First-principles data

aqueous conversion of [Sb(C6H4O2)(OH)(H2O)] (seesaw, singlet, ligand bound by 2 phenolic O) to [Sb(C6H4O2)(OH)(H2O)2] (square pyramidal, singlet, ligand bound by 2 phenolic O), balanced by liquid water; ligand, in any protonation state: catecholate by LC-ωPBE-D3(BJ)/SMD//B3LYP-D4 with no outer waters (remark: not checked against measurements) → standard Gibbs energy change at 25 °C 11.5 kJ/mol
CCHCHC* → CHCHC* + C* on Ir(111) by rev-vdW-DF2 (remark: this method missed its lab check) → activation barrier from the adsorbed reactant 1.65 eV
clean ruthenium (0001) surface, reaction HfCl4 → HfCl3* + Cl* at a full inhibitor layer of hexanethiol (bound by HexSH → C6H13S* + ½ H2; 5.7 per nm²), less one molecule per cell,, 1.57 nm² cell, gas at 10 Pa by transition-state theory on rev-vdW-DF2//r2SCAN+rVV10 (remark: not checked against measurements; from a constrained structure, not a true saddle; the inhibitors move aside, over an unknown barrier; the top may be a constrained point on the way into the layer; with estimated vibrations) → log10 of the net rate per site in s⁻¹, ignoring competing reactions (150 °C) -11.1, log10 of the net rate per site in s⁻¹, ignoring competing reactions (250 °C) -9.1, log10 of the net rate per site in s⁻¹, ignoring competing reactions (350 °C) -7.9
a-Si3N4 surface bearing 4.3 NH2 groups and 4.3 NH groups per nm², (cyclopentadienyl)tris(dimethylamido)hafnium adsorbed on a full inhibitor layer of methanesulfonic acid (bound by MeSO3H + NH2* → CH3SO3* + NH3; 3.4 per nm²), 1.16 nm² cell by r2SCAN+rVV10 (remark: one patch of a glass that a learned potential made; the slab has a lower form) → shortest distance from the molecule's N to an inhibitor's H 2.39 Å, height of the precursor's Hf above the undisturbed layer's top heavy atom 2.8 Å, net Bader charge of the adsorbed molecule 0.04 e